Simulation summary

| Formula | Symmetry | Case | Functional | Remark | Result |
|---|---|---|---|---|---|
| O$_4$TiV | P2$_1$/c | - | revTPSS | doubtful: it includes the strain energy of another functional's geometry | formation energy -2.62 eV per atom |
| PbGa2O4 | Cc | -1.5% biaxial strain in the (001) plane | GGA-PBE | doubtful | hole mass (harmonic mean over directions) 2.463 m_e |
| S$_2$Se$_2$VZr | P3m1 | in the unit cell of HfZrS$_2$Se$_2$ | PBE+D3(BJ) | - | mean distance to the nearest neighbour 2.540 Å; mean distance from the V site to its 6 nearest neighbours 2.510 Å |
| PtAgCuAl | Pmmm | at 3 GPa | GGA-PBEsol | - | longest distance from Cu to its first shell of neighbours 2.797 Å; change in volume -1.702 % |